- amorphous InGaZnO4 (cooled at 270 K/ps), In atom (bonded to 4 O and 1 H; to 6 O without the defect; 1.92 Å from the defect) at an O vacancy holding one H (charge -1; as H on metal; the missing O was bonded to 1 In, 1 Ga and 2 Zn; nearest metals Zn at 1.7 Å, Zn at 1.8 Å, Ga at 1.8 Å, In at 2.6 Å and Zn at 3.3 Å): LAK on r2SCAN geometries (remark: such values missed their lab check, which had only other elements; a learned potential made the glass; it may ionize in a larger cell; metals trap two of the electrons, and in HSE06 such forms are almost never as stable as charge +1) ¹¹⁵In quadrupolar coupling constant C_Q 210 MHz